First-principles data

At the HSE06 level, Ag3RuF7 in Cm, no. 8 (remark: doubtful: it includes the strain energy of another functional's geometry) shows an energy of formation of -1.47 eV/atom.
According to PBEsol+DMFT, RuCu3Al5 in I-4m2, no. 119 (+1.2% axial strain in the [100] direction) has a largest lasting moment of a d shell in the paramagnet of 0.255 μB, a largest instantaneous moment of a d shell of 1.527 μB and a mass enhancement of the quasiparticles of 1.149.
According to MACE-MPA-0 (machine-learned potential), Cd2Zn2TeS3 in Cm, no. 8 has a volume of 25.3 Å³/atom.
At the r2SCAN+rVV10 level, Bi7SbSe12 in Pm, no. 6 (at the lattice parameters of Bi7SbS12) shows a computed smallest direct gap of 1.002 eV.
At the PBEsol level, FeB2 in P6/mmm (remark: without LO-TO splitting) shows a top optical phonon of 802 cm-1.
According to PBEsol, Ti2Au2AlIn in P-4m2, no. 115 (remark: without LO-TO splitting) has a top optical phonon of 292 cm-1.
At the vdW-DF-cx level, COTe in R3m, no. 160 (-1% axial strain in the [11-20] direction) (remark: doubtful) shows a hole mass (harmonic mean over directions) of 1.520 m_e.
At the PBEsol level, Ti3Co2Cu2 in I4/mmm, no. 139 (under 3 GPa) (remark: doubtful) shows a net moment of 0.09 μB/atom.